DFT results

[r²SCAN on HSE06 geometries] wurtzite ZnO [P6_3mc], pair made of magnesium substituting for zinc and a zinc vacancy, charge -1, spin 1/2, about Cs symmetry, nucleus: Zn with 4 O at 1.92 to 2.01 Å, 2.01 Å from the atom with the most spin (remark: the isotropic part lacks core polarization): ⁶⁷Zn isotropic hyperfine interaction A_iso = -17.4 MHz, ⁶⁷Zn anisotropic hyperfine constant b (A∥ = a + 2b) = 2.71 MHz
[r²SCAN on HSE06 geometries] InGaZnO4 [P2/m], pair made of hafnium substituting for indium and a zinc vacancy, Ga and Zn ordered in rows, charge 0, spin 1/2, on the In site with 6 O at a mean 2.19 Å, about C1 symmetry, nucleus: Zn with 4 O at 1.97 to 1.99 Å, 1.99 Å from the atom with the most spin (remark: this charge is never the stable one; the isotropic part lacks core polarization): ⁶⁷Zn isotropic hyperfine interaction A_iso = -16.2 MHz, ⁶⁷Zn anisotropic hyperfine constant b (A∥ = a + 2b) = -1.65 MHz